At the SevenNet-l3i5 (machine-learned potential) level, ScBN2 [P3m1] shows an elastic constant C11 of 182.8 GPa, an elastic constant C12 of 194.5 GPa, an elastic constant C13 of 109.2 GPa, an elastic constant C33 of 324.1 GPa and an elastic constant C44 of -56.34 GPa.
At the PET-MAD-S 1.6 (machine-learned potential) level, TiHgNSb [P3m1, no. 156] (remark: doubtful: it relaxed to a cell whose proportions differ from the given one's by over 8%) shows an elastic constant C11 of 49.09 GPa, an elastic constant C12 of 27.30 GPa, an elastic constant C13 of 44.76 GPa, an elastic constant C33 of 78.89 GPa and an elastic constant C44 of -5.77 GPa.
At the MACE-MPA-0 (machine-learned potential) level, ZrCu2SiO6 [R3, no. 146] shows an elastic constant C11 of 255.6 GPa, an elastic constant C12 of 163.9 GPa, an elastic constant C13 of 61.88 GPa, an elastic constant C33 of 143.1 GPa and an elastic constant C44 of -5.23 GPa.
At the PET-OMAD-S (machine-learned potential) level, TiMoN2 [R3m, no. 160] shows an elastic constant C11 of 245.2 GPa, an elastic constant C12 of 217.9 GPa, an elastic constant C13 of 188.3 GPa, an elastic constant C33 of 495.0 GPa and an elastic constant C44 of -228.7 GPa.
At the PET-OMat-S (machine-learned potential) level, PbHgTe2 [R-3m] shows an elastic constant C11 of 49.61 GPa, an elastic constant C12 of 36.21 GPa, an elastic constant C13 of 31.44 GPa, an elastic constant C33 of 51.12 GPa and an elastic constant C44 of 2.68 GPa.
According to PET-OMat-S (machine-learned potential), PbSi2C2Sn [P3m1] has an elastic constant C11 of 160.2 GPa, an elastic constant C12 of 57.36 GPa, an elastic constant C13 of 6.33 GPa, an elastic constant C33 of 62.89 GPa and an elastic constant C44 of -10.00 GPa.
At the MACE-MPA-0 (machine-learned potential) level, ordered PTa0.5Nb0.5O4 [I-4m2, no. 119] shows an elastic constant C11 of 240.6 GPa, an elastic constant C12 of 60.03 GPa, an elastic constant C13 of 127.2 GPa, an elastic constant C33 of 304.0 GPa and an elastic constant C44 of 26.44 GPa.
At the MACE-MPA-0+D3(BJ) (machine-learned potential) level, As2Te2S [R3m, no. 160] shows an elastic constant C11 of -246.1 GPa, an elastic constant C12 of 376.2 GPa, an elastic constant C13 of 42.70 GPa, an elastic constant C33 of 59.99 GPa and an elastic constant C44 of -133.0 GPa.
At the MACE-MPA-0 (machine-learned potential) level, Cd2InAsO2 [I4/mmm] shows an elastic constant C11 of -435.5 GPa, an elastic constant C12 of 657.3 GPa, an elastic constant C13 of 73.10 GPa, an elastic constant C33 of 127.9 GPa and an elastic constant C44 of 2.79 GPa.
According to PBE, Ni [Im-3m] (remark: doubtful: the cell is unstable against strain in DFT) has an elastic constant C11 of 145.0 GPa, an elastic constant C12 of 214.8 GPa and an elastic constant C44 of 153.6 GPa.
At the EAM (force field) level, PdTi [Pm-3m] (on the lattice of CoTi) shows an elastic constant C11 of 276.8 GPa, an elastic constant C12 of 292.8 GPa and an elastic constant C44 of 135.7 GPa.
At the optB86b-vdW level, body-centered cubic elemental lead (remark: doubtful: the cell is unstable against strain in DFT) shows an elastic constant C11 of 28.38 GPa, an elastic constant C12 of 50.78 GPa and an elastic constant C44 of 19.68 GPa.
At the AM05 level, AgNa3O2 [R-3m] shows an elastic constant C11 of 57.93 GPa, an elastic constant C12 of 34.55 GPa, an elastic constant C13 of 29.96 GPa, an elastic constant C33 of 46.34 GPa and an elastic constant C44 of 2.67 GPa.
At the PBEsol level, lanthanum sesquioxide [P-4m2, no. 115] (at the lattice parameters of Gd2O3) shows an elastic constant C11 of 245.8 GPa, an elastic constant C12 of 130.3 GPa, an elastic constant C13 of 118.2 GPa, an elastic constant C33 of 224.5 GPa and an elastic constant C44 of -8.66 GPa.
At the PET-MAD-S 1.6 (machine-learned potential) level, BSnN2Cl [I-4m2, no. 119] (remark: doubtful: the cell is unstable against strain in DFT) shows an elastic constant C11 of 107.8 GPa, an elastic constant C12 of 166.1 GPa, an elastic constant C13 of 97.49 GPa, an elastic constant C33 of 287.7 GPa and an elastic constant C44 of 32.27 GPa.
At the PET-OMat-S (machine-learned potential) level, AgK5Se3 [P-62m, no. 189] shows an elastic constant C11 of 27.19 GPa, an elastic constant C12 of 22.74 GPa, an elastic constant C13 of 0.17 GPa, an elastic constant C33 of 21.63 GPa and an elastic constant C44 of -2.07 GPa.
According to r2SCAN, fcc wolfram (remark: doubtful: the cell is unstable against strain in DFT) has an elastic constant C11 of 6.60 GPa, an elastic constant C12 of 447.2 GPa and an elastic constant C44 of -208.4 GPa.
At the PET-OMat-S (machine-learned potential) level, face-centered cubic elemental cadmium shows an elastic constant C11 of 57.54 GPa, an elastic constant C12 of 28.76 GPa and an elastic constant C44 of -3.43 GPa.
According to MACE-MPA-0 (machine-learned potential), Cs2MoLiF6 [Fm-3m] (remark: doubtful: the cell is unstable against strain in DFT) has an elastic constant C11 of 30.93 GPa, an elastic constant C12 of 32.85 GPa and an elastic constant C44 of 26.59 GPa.
According to SevenNet-0+D3(BJ) (machine-learned potential), CaCdZnTe3 [P3m1] has an elastic constant C11 of 46.29 GPa, an elastic constant C12 of 30.38 GPa, an elastic constant C13 of 30.45 GPa, an elastic constant C33 of 56.98 GPa and an elastic constant C44 of -0.58 GPa.
According to PET-OMAD-S (machine-learned potential), ZnSnNAs [R3m] has an elastic constant C11 of 96.95 GPa, an elastic constant C12 of 96.48 GPa, an elastic constant C13 of 64.48 GPa, an elastic constant C33 of 132.6 GPa and an elastic constant C44 of 27.34 GPa.
At the PET-OMat-S (machine-learned potential) level, Al6PtCo [P-6m2, no. 187] shows an elastic constant C11 of 166.6 GPa, an elastic constant C12 of 174.0 GPa, an elastic constant C13 of 55.06 GPa, an elastic constant C33 of 236.4 GPa and an elastic constant C44 of 29.73 GPa.
In the lab, HfO2 (phase not stated) shows a Poisson's ratio of 0.2. At the PBEsol level, cubic hafnium(IV) oxide [Fm-3m, no. 225] (remark: doubtful) shows an elastic constant C11 of 595.8 GPa, an elastic constant C12 of 110.4 GPa, a Poisson's ratio (Hill average) of 0.307 and a longitudinal speed of sound in a polycrystal of 6.261 km/s.
At the MACE-MPA-0 (machine-learned potential) level, ordered Mg0.8Hg0.2O [R-3m, no. 166] shows an elastic constant C11 of 261.9 GPa, an elastic constant C12 of 86.74 GPa, an elastic constant C13 of 74.48 GPa, an elastic constant C33 of 278.3 GPa and an elastic constant C44 of -157.4 GPa.